rev-vdW-DF2 predicts that the (11-20) surface of La2RhAs2 in P63/mmc (8.5 Å film) has a work function Φ of 3.70 eV.

r2SCAN+D3(BJ) gives a (110)-oriented surface of cubic ZrCu$_2$Zn in Fm$\bar{3}$m (8.7 Å film) a work function Φ of 3.93 eV.

BEEF-vdW predicts that a (100)-oriented surface of tetragonal AgCuSn in I4/mmm (8.2 Å film) has a work function Φ of 4.50 eV.

HSE06 gives a (110) thin film of Zr$_2$Al$_3$ (about 9 Å thick ({210} on the underlying cubic axes), with Zn for the outermost Al) a work function Φ of 3.37 eV.

MS-PBEl predicts that a (110)-oriented surface of tetragonal MoNiCu$_2$ in P4mm (3.7 Å film) has a work function Φ of 4.40 eV.

r²SCAN predicts that a (110) thin film of NbAu$_2$Ag (about 8 Å thick, with Zn for the outermost Ag) has a work function Φ of 4.52 eV.

PBEsol gives a (001)-oriented surface of perovskite InCrO$_3$ (5.2 Å film) (remark: not the ground state) a work function Φ of 4.57 eV.

r²SCAN predicts that a (110) thin film of BaCd (about 9 Å thick, with Ca for the outermost Ba) has a work function Φ of 3.08 eV.

PBEsol predicts that the (100) surface of Fe2Co3Ni2 in C2/m (3.8 Å film) has a work function Φ of 4.36 eV.

PBEsol gives a (110) thin film of Ti$_5$In$_4$ (about 7 Å thick, with Sn for the outermost In) a work function Φ of 4.30 eV.

LDA gives a sheet of TaW2S3Se3 in Cm (3 layers) (remark: doubtful) a work function Φ of 5.48 eV.

HSE06 predicts that a (10$\bar{1}$0)-oriented surface of hexagonal Hf$_6$AgSb$_2$ in P$\bar{6}$2m (20.0 Å film) has a work function Φ of 4.02 eV.

HSE06 predicts that a (110)-oriented surface of orthorhombic LaZn$_4$ in Cmcm (21.3 Å film) has a work function Φ of 3.53 eV.

HSE06 predicts that a (001)-oriented surface of orthorhombic Sc$_5$BiSe$_4$ in Immm (9.7 Å film) has a work function Φ of 3.15 eV.

HSE12s gives a (100)-oriented surface of triclinic FePdNi$_3$ in P$\bar{1}$ (8.2 Å film) a work function Φ of 4.10 eV.

HSE06 gives a (100)-oriented surface of tetragonal AuAg$_2$In in I$\bar{4}$m2 (6.3 Å film) a work function Φ of 4.23 eV.

LDA gives a (100)-oriented surface of tetragonal YRhBi$_2$ in P4/nmm (9.0 Å film) a work function Φ of 4.10 eV.

r2SCAN+rVV10 predicts that a (11$\bar{2}$0)-oriented surface of hexagonal AuAg in P$\bar{6}$m2 (4.3 Å film) (remark: doubtful) has a work function Φ of 4.95 eV.

r²SCAN predicts that a (11$\bar{2}$0)-oriented surface of rhombohedral RhNiSi$_4$ in R$\bar{3}$m (3.9 Å film) has a work function Φ of 4.64 eV.

r2SCAN+SOC predicts that a (11$\bar{2}$0)-oriented surface of rhombohedral Ba$_2$Pt in R$\bar{3}$m (9.0 Å film) has a work function Φ of 2.27 eV.

PBEsol gives a (110)-oriented surface of cubic Cs$_2$HgF$_6$ in Fm$\bar{3}$m (12.8 Å film) a work function Φ of 7.23 eV.

PBEsol predicts that a (100) film of TaVMo (about 8 Å thick (on the ordered crystal's own axes), with Cr for the outermost V) has a work function Φ of 3.83 eV.

r2SCAN+rVV10 predicts that a (100)-oriented surface of tetragonal BaNiRuGe$_2$ in I$\bar{4}$m2 (8.1 Å film) has a work function Φ of 3.52 eV.

LDA predicts that a (100)-oriented surface of tetragonal Cu$_7$GaSi$_2$ in I4/mmm (4.0 Å film) (remark: doubtful) has a work function Φ of 4.87 eV.